Calculated properties

Compound	Symmetry	Case	Method	Remark	Result
Ru(0001)-(2×2) with 0.25 ML of O in hcp sites	-	C atom (bonded to O, and to Ru of the surface) of intact adsorbed CO, areal coverage of 0.99 per square nanometer	r²SCAN on r²SCAN+rVV10 geometries	-	Q_Bader of C (ground state) 0.94 e; final-state partial charge on C from Bader analysis, including the charge of the core hole 0.26 e; adsorbate Bader electron gain in the core-hole state (overstates charge transfer) 1.07
MoH₂F⁻(g) → MoH₂⁻(g) + F(g)	-	-	ωB97M-V//ωB97X-D3(BJ)	not checked against measurements	ΔE of dissociation at 0 K 5.63 eV
isolated Pt atom on defective free-standing ML 1T-HfS₂ (one V_S, upper S sublayer)	-	-	HSE06+rVV10 on r²SCAN+rVV10 geometries	not checked against measurements	activation energy for passing through the sheet from above, starting from the landing site 2.97 eV; penetration barrier from below, relative to the landing site 0.74 eV
MoSi₂ (C11b), (221)[11̄0] symmetric tilt grain boundary	-	-	RPBE	not checked against measurements	specific grain boundary energy 1.602 J/m^2
dehydrated amorphous SiO₂ surface exposing strained silicon atoms and bearing 1.4 free OH groups per square nanometer	-	C atom (in CH3O; bonded to 3 H and O) of reacted SiPh(OMe)3 (split into C8H11O2Si (on O) and CH3O (on Si)), areal coverage of 0.69 per square nanometer	r²SCAN on r²SCAN+rVV10 geometries	one small patch, and a learned potential made the glass; the surface is metastable, as it has a lower form; other products may be lower	Q_Bader of C (ground state) 0.50 e; final-state partial charge on C from Bader analysis, including the charge of the core hole -0.57 e; adsorbate Bader electron gain in the core-hole state (overstates charge transfer) 0.10
wurtzite GaN	P63mc	Ge on Ga's site next to interstitial N, charge 0, Cs symmetry, local vibrational mode: the 5th highest of 5, in a phonon gap	r2SCAN	its lab check passed, but had no case like this	harmonic ¹⁴N → ¹⁵N isotope shift for the defect N atom -3.3 cm⁻¹
rutile SnO₂	P4₂/mnm	missing oxygen atom (V(O)), charge 0, atom: Sn with 5 O at 2.06 to 2.07 Å, 2.0 Å from the defect	PBEsol ΔSCF on r²SCAN geometries	such values missed their lab check, which had only other elements; less sure, as charge may have moved towards the hole	Sn 3d binding energy shift with respect to the pristine bulk -0.17 eV
substitutional nitrogen impurity (N_O) in low-density (5.24 g cm⁻³) amorphous InGaZnO₄	-	O site originally coordinated by Ga (1.82 Å) and two In (2.15 and 2.19 Å)	r2SCAN	a learned potential made the glass; not checked against measurements, and a related check on crystals missed; the RPA puts such levels lower in energy; one site in one model	transition level (+/-) below E_c 0.76 eV
regular Si-O bond near the interface of HfO2/SiO2 on Si0.75Ge0.25(001) strained to Si	-	0.5 Å into the amorphous SiO2 from interface 1, the upper (001) face of Si0.75Ge0.25 against SiO2, total charge 0, reaction: Si-O + HF → Si-F + H-O	HISS	one path at one site in one model; may include a change elsewhere in the stack; not checked against measurements	forward activation energy 1.03 eV; reverse energy barrier 1.17 eV; reaction energy ΔE_r (E_FS − E_IS) -0.14 eV
perovskite SrTiO3	-	(001) film at -3% biaxial strain, space group I4cm	HSE06 on r²SCAN+rVV10 geometries	not checked against measurements	calculated band gap 3.8 eV
Ni substitutional at the Se site of freestanding single-layer 2H-MoSe₂	-	-	dielectric-dependent range-separated hybrid r²SCAN	a charge is only barely stable	favored charge state with the Fermi energy at the gap centre 0.00 e; highest stable charge state 1 e; minimum stable defect charge q_min -2 e
wurtzite-type AlN with dysprosium substituted on 25% of the cation sites	-	stress-free, Al₃₆Dy₁₂N₄₈ SQS supercell, one configuration	r²SCAN+rVV10	-	mean BEC of Al perpendicular to c 2.62 e; mean Born dynamical charge of Al along [0001] or [001] (c axis) 2.71 e; mean BEC of Dy perpendicular to c 3.11 e; mean Born dynamical charge of Dy along [0001] or [001] (c axis) 3.35 e; mean BEC of N perpendicular to c -2.74 e; mean Born dynamical charge of N along [0001] or [001] (c axis) -2.87 e
a single Ir adatom on Ir(111) with Ti in a quarter of its top layer	-	-	transition-state theory on RPBE with r²SCAN+rVV10's prefactor	not checked against measurements; the added element's arrangement is assumed	single-path hopping rate in the most favorable direction at 25 °C 240000 s⁻¹; single-path hopping rate in the most favorable direction at 100 °C 5.9e+06 s⁻¹; single-path hopping rate in the most favorable direction at 250 °C 2.3e+08 s⁻¹; single-path hopping rate in the most favorable direction at 400 °C 1.7e+09 s⁻¹
wurtzite-type Al₀.₈₃Sc₀.₁₇N with yttrium substituted on 12.5% of the cation sites	-	fully relaxed, single Al₃₄Sc₈Y₆N₄₈ SQS, single domain	LDA	the same calculation in r2SCAN+rVV10 missed its lab check	d33 22.3 pm/V; d31 -8.5 pm/V; d15 -3.6 pm/V; effective piezoelectric coefficient d33,f of a clamped film along c 11.77 pm/V
MeCHO adsorbed on 4H-SiC(0001), with one OH on each top Si atom	-	coverage 1.02 per nm², intact	ωB97M-V//r²SCAN+rVV10	not checked against measurements; an idealized termination	electronic adsorption energy ΔE_ads, exothermic negative -0.37 eV
isolated system of one neutral krypton atom and one neutral lanthanum atom	-	projectile: La, target: Kr at rest, energy: lab frame, scattering: classical, potential: repulsive part, state: lowest found	scalar-relativistic r²SCAN	not checked against measurements	S_n at 266 eV 727 eV Å²; S_n at 797 eV 1310 eV Å²; S_n at 2658 eV 2310 eV Å²; S_n at 7973 eV 3670 eV Å²